formula, space group, case, theory, remark, specific surface energy [J m⁻²]
monoclinic Hf11N15, C2/m, (100) slab, r2SCAN meta-GGA, -, 1.38
monoclinic Zn2MgO3, P21/c, (100) slab, r2SCAN meta-GGA, -, 0.88
T2-MgAl2C2, P-3m1, (01-11) surface, r2SCAN meta-GGA, -, 1.60
tetragonal SnZn19Te20, I-4, (111) slab, r²SCAN+rVV10, -, 0.49
CaFe2As2, I4/mmm, (103) surface, r2SCAN meta-GGA, -, 0.68
orthorhombic PtSr2, Pnma, (001) slab, r2SCAN meta-GGA, perhaps lowered by a distortion, 0.44
trigonal Cu2SiSe3, P31, (10-10) slab, r2SCAN meta-GGA, may be polar, 0.45
CaAu, Cmcm, (111) surface, r2SCAN meta-GGA, -, 0.67
Lu2ZnSe4, Fd-3m, (100) surface, r2SCAN meta-GGA, may be polar, 0.68
Lu3CuSiSe7, P63, (0001) surface, r2SCAN meta-GGA, may be polar, 0.69
Zn3In6P8, I-4m2, (112) surface, r²SCAN+rVV10, -, 0.84
orthorhombic V5B6, Cmmm, (131) slab, r2SCAN meta-GGA, -, 3.21
C15 Mo2Hf, -, (331) slab, r2SCAN meta-GGA, -, 3.01
TaPd4PtAu2Bi, Amm2, (001) surface, DFT (PBEsol), -, 0.43
orthorhombic digallium tritelluride (Ga2Te3), C2221, (110) slab, r²SCAN+rVV10, -, 0.43
tetragonal zinc tin nitride (ZnSnN2), P-4m2, (001) slab, r2SCAN meta-GGA, may be polar, 1.44
trigonal BeMn15Ca7BaP16, P3m1, (0001) slab, r2SCAN meta-GGA, -, 1.47
hexagonal W4TiC5, P63/mmc, (0001) slab, r2SCAN meta-GGA, -, 4.25
orthorhombic MgSi2O5, Pbcn, (010) slab, r2SCAN meta-GGA, -, 0.79
BaNb3O6, P63/mcm, (0001) surface, r2SCAN meta-GGA, -, 0.96
tetragonal Tc2V2Ti, I4/mmm, (102) slab, r2SCAN meta-GGA, -, 3.25
hexagonal ReN2H, P63mc, (10-14) slab, r²SCAN+rVV10, -, 2.23
arsenopyrite-type FeAsSe, -, "(010) slab, spin-unpolarized", r2SCAN meta-GGA, -, 1.14
YScSe3, R3c, (10-17) surface, r2SCAN meta-GGA, -, 0.61